Computed values

When a Ti4AlC2S(11-20) slab (P-6m2) (7.8 Å film) is calculated with GAM (remark: doubtful: it includes the strain energy of another functional's geometry), the surface energy is 2.3 J/m2. When a RhPt2B(100) slab (Pmmn) (5.6 Å film) is calculated with r²SCAN (remark: doubtful: the cells may differ in a second way, such as a distortion that only some of them made, so their differences needn't come from the stated change), the surface energy is 1.9 J/m2. When a full-Heusler Ba2AuSb(110) slab (11.5 Å film) is calculated with r2SCAN+D3(BJ), the surface energy is 0.6 J/m2. We ran HSE06 on the (100) surface of Ca2SnS4 (Pbam) (17.6 Å film) and found that its surface energy is 0.9 J/m2. When an Y3CoAl3Sn2(10-10) slab (P-62m) (18.6 Å film) is calculated with r²SCAN, the surface energy is 1.1 J/m2. When a MoMnFeAl(110) slab (F-43m) (6.1 Å film) is calculated with rev-vdW-DF2 (remark: doubtful: it includes the strain energy of another functional's geometry), the surface energy is 2.8 J/m2. We ran HSEsol on the (101) surface of SrLa3Zn2 (P4/mmm) (7.2 Å film) (remark: doubtful: it includes the strain energy of another functional's geometry) and found that its surface energy is 0.9 J/m2. When an ordered Cd0.6Zn0.4Se0.2Te0.8(11-20) slab (R3m) (8.8 Å film) is calculated with LDA (remark: doubtful: it includes the strain energy of another functional's geometry), the surface energy is 0.3 J/m2. We ran rev-vdW-DF2 on a La2IrRhB2N2(001) slab (P-4m2) (15.0 Å film) (remark: doubtful: it includes the strain energy of another functional's geometry) and found that its surface energy is 1.2 J/m2. When a Co3PtNi2(001) slab (I41/amd) (10.5 Å film) is calculated with PET-OMat-S (machine-learned potential), the surface energy is 2.5 J/m2. We ran MS1 on a SrNiCu2(11-20) slab (R3m) (8.2 Å film) (remark: doubtful: it includes the strain energy of another functional's geometry) and found that its surface energy is 1.1 J/m2. When a CaNbRh2(110) slab (P4/mmm) (11.1 Å film) is calculated with r²SCAN, the surface energy is 1.4 J/m2. When an arsenopyrite-type FeAsSe(010) slab (8.7 Å film) is calculated with r2SCAN+rVV10 (remark: doubtful: it includes the strain energy of another functional's geometry), the surface energy is 1.4 J/m2. We ran vdW-DF-cx on the (100) surface of K2HgSnSe4 (I-42m) (12.0 Å film) (remark: doubtful: it includes the strain energy of another functional's geometry) and found that its surface energy is 0.3 J/m2. We ran MACE-MPA-0 (machine-learned potential) on the (311) surface of platinum (Pt) (3.5 Å film) and found that its surface energy is 1.8 J/m2. In the lab, Pt (Fm-3m) shows a mean surface energy of 2.28 J/m² (solid at melting point). When an ordered Mg0.5Cd0.5S0.25Te0.75(010) slab (Cm) (4.4 Å film) is calculated with r²SCAN, the surface energy is 0.3 J/m2. We ran GGA-PBEsol on a MgPt2Ni(100) slab (I4/mmm) (5.9 Å film) and found that its surface energy is 1.9 J/m2. When a CoNiCu3(110) slab (I4mm) (7.0 Å film) is calculated with EAM (force field), the surface energy is 1.7 J/m2. When a SrLaAgIn(110) slab (F-43m) (5.5 Å film) is calculated with HSE06 (remark: doubtful: it includes the strain energy of another functional's geometry), the surface energy is 0.6 J/m2. When a SrLaZn2Si2(11-20) slab (P-3m1) (8.4 Å film) is calculated with WC, the surface energy is 1.4 J/m2. We ran PET-OMat-S (machine-learned potential) on an Y3Co2Zn(110) slab (P4/mmm) (9.4 Å film) and found that its surface energy is 1.0 J/m2. We ran r²SCAN on a ReAl12(001) slab (Im-3) (11.2 Å film) and found that its surface energy is 1.3 J/m2. When a Mg4Rh2Ag3(10-10) slab (P-3m1) (15.4 Å film) is calculated with LDA (remark: doubtful: it includes the strain energy of another functional's geometry), the surface energy is 1.8 J/m2. When an YFe6Si6(10-11) slab (P6/mmm) (7.4 Å film) is calculated with r²SCAN, the surface energy is 1.9 J/m2. When a Sr2CuO2Br(11-20) slab (R-3m) (4.0 Å film) is calculated with SG4 (remark: doubtful: it includes the strain energy of another functional's geometry), the surface energy is 0.5 J/m2. When a Pd6SiSb2(10-10) slab (P-62m) (18.1 Å film) is calculated with LDA (remark: doubtful: it includes the strain energy of another functional's geometry), the surface energy is 1.2 J/m2. We ran vdW-DF-C09 on an ordered Ta0.5Nb0.5W0.5Mo0.5(110) slab (P4mm) (6.8 Å film) (remark: doubtful: it includes the strain energy of another functional's geometry) and found that its surface energy is 3.4 J/m2. When a WTi3C4(100) slab (I4/mmm) (6.4 Å film) is calculated with r²SCAN, the surface energy is 1.6 J/m2. When a Zr4IrGa(100) slab (I422) (6.6 Å film) is calculated with optB88-vdW (remark: doubtful: it includes the strain energy of another functional's geometry), the surface energy is 2.0 J/m2. When a Hf3NbC2Si2(11-20) slab (P3m1) (8.0 Å film) is calculated with optB88-vdW (remark: doubtful: it includes the strain energy of another functional's geometry), the surface energy is 2.4 J/m2. We ran GGA-PBEsol on a CaScPt2Ga2(11-20) slab (P-3m1) (6.6 Å film) and found that its surface energy is 1.5 J/m2. When a Nb8Rh(110) slab (I4/mmm) (20.5 Å film) is calculated with GGA-PBEsol, the surface energy is 2.6 J/m2.